Crystal  Symmetry  System  Theory  Remark  Hole mass (harmonic mean over directions) [m_e]
C12H14N4O2  P2_1/c, monoclinic  under 4.5 GPa  rVV10  doubtful  6.199